First-principles data

r²SCAN run on wurtzite AlN [P63mc], Be on Al's site next to a vacancy of N, net spin 0 μB at charge +2 and 1 μB at charge +1 finished: configuration-coordinate difference ΔQ between the q = +2 and q = +1 equilibrium geometries = 3.02 amu^½ Å, largest single-atom relaxation between charge states +2 and +1 = 0.40 Å
HSE06 run on V_As near the In0.5Ga0.5As/InP(001) interface, with the In0.5Ga0.5As pseudomorphic, 6.6 Å into In0.5Ga0.5As from interface no. 1, site having 2 Ga and 2 In atoms as bonding partners (remark: one site in one model; one charge is only metastable; not converged with the cell's size; this method missed its lab check; includes rebonding) finished: vertical CTL from q = 0 to q = -1 with respect to the In0.5Ga0.5As VBM = 1.09 eV, E_rel (q: 0 → -1, after the vertical transition) = 0.40 eV, vertical CTL from q = -1 to q = 0 with respect to the In0.5Ga0.5As VBM = 0.38 eV, E_rel (q: -1 → 0, after the vertical transition) = 0.31 eV, configuration-coordinate difference ΔQ between the 0 and -1 charge states = 8.1 amu^½ Å
r²SCAN run on Ti2AlC [P63/mmc, No. 194], Ni atom occupying an Al lattice site (NiAl) (remark: not checked against measurements) finished: dissolution energy of Ni with elemental bulk Ni and Al as reference states = 1.62 eV
HSE06 run on sinoite (Si2N2O), O-B pair (ON–BSi), charge +1, spin 1/2, about C1 symmetry, nucleus: O with 1 B at 1.35 Å and 1 Si at 1.66 Å, 2.47 Å from the atom with the most spin finished: ¹⁷O Fermi contact term = -8.34 MHz, axial component of the ¹⁷O hyperfine tensor, (A∥ − A_iso)/2 = -6.20 MHz, ¹⁷O CQ = -6.09 MHz, nuclear quadrupole coupling asymmetry η = 0.53, local spin population from Voronoi analysis = 0.033 electrons, net s-electron spin within the atom's projector augmented-wave sphere = 0.001 electrons
r²SCAN run on amorphous form of In2O3, In atom (bonded to 5 O; 3.09 Å from the defect) at interstitial H (charge -1; as H on metal; nearest metals In at 1.7 Å, In at 3.1 Å, In at 3.1 Å, In at 3.2 Å and In at 3.5 Å) (remark: such values missed their lab check, which had only other elements; a learned potential made the glass; usually not the lowest form at this charge; includes a lasting rearrangement of the glass) finished: ¹¹⁵In NQCC (C_Q) = -127 MHz, asymmetry parameter of the nuclear quadrupole interaction = 0.75
ωB97M-V//ωB97X-D3(BJ) run on ligand-exchange pathway from IrCl(CO)3 + AlI3 to IrI(CO)3 + AlClI2 in the gas phase (remark: not checked against measurements) finished: reaction enthalpy ΔHr (298 K) = -45.6 kJ mol⁻¹, Gibbs free energy of reaction at 100 °C and 1 bar = -48.5 kJ mol⁻¹, Gibbs free energy of reaction at 200 °C and 1 bar = -49.3 kJ mol⁻¹, Gibbs free energy of reaction at 300 °C and 1 bar = -50.2 kJ mol⁻¹, Gibbs free energy of reaction at 400 °C and 1 bar = -51.1 kJ mol⁻¹
harmonic transition-state theory on RPBE//rev-vdW-DF2 run on AlH(CH3)2Cl* + NiCl* → AlH(CH3)Cl* + Ni(CH3)Cl* step on the (10-11) surface of Ni2Al3 with Al termination finished: log10(kf/s⁻¹) at 200 °C, per site at unit coverages = 0.9, log10(kf/s⁻¹) at 300 °C, per site at unit coverages = 2.8, log10(kf/s⁻¹) at 400 °C, per site at unit coverages = 4.2, log10 of the reverse rate coefficient in s⁻¹ per surface site at 300 °C, for unit coverages of the reacting species = 2.2
r²SCAN run on monolayer CuScP2Se6 in the CuInP2S6 structure, in a form with the mobile ion in the middle plane, moved towards the phosphorus, on the polar form's lattice (remark: not checked against measurements) finished: total-energy difference E_tot − E_tot(polar) = 60.51 meV per 10-atom cell
r²SCAN run on a-InZnO (In:Zn = 5:1), 60 In atoms, defect-free, melt-quenched sample 6 (remark: not checked against measurements; a learned potential made the glass) finished: mean initial-state 1s binding energy of the 29 In atoms bound to 5 O minus that of all In atoms = 0.08 eV, mean initial-state 1s binding energy of the 29 In atoms bound to 6 O minus that of all In atoms = -0.10 eV
r2SCAN+rVV10//rev-vdW-DF2 run on the reaction CH3C(O)CHCCH2* → CH3C(O)CHCCH* + H* on Sc/Si-terminated ScSi(010) (axes c < a < b) (remark: not checked against measurements) finished: reaction energy with each species adsorbed separately = -0.02 eV
r2SCAN+rVV10 run on α-cristobalite SiO2(101) surface with 4.9 single silanol groups/nm², reaction OH* + AcOH → OAc* + H2O (surface group's replacement), slab area 1.63 nm² per cell (remark: charges from the smooth valence density) finished: effective Bader charge at the TS geometry of the Si atom taking part in the reaction = 3.24 e, effective Bader charge at the TS geometry of the H atom taking part in the reaction = 0.65 e
rev-vdW-DF2 run on the reaction WOCl4* + Si* → WOCl3* + SiCl* on Si-terminated tetragonal WSi2(112) precovered with 14.5 Si per nm², 1.24 nm² cell (remark: this method puts whole depositions too far uphill; the surface itself rearranges; the layer rearranges into a lower form than its reference; the search may have missed a lower arrangement of the layer) finished: reaction energy with each species adsorbed separately = -0.98 eV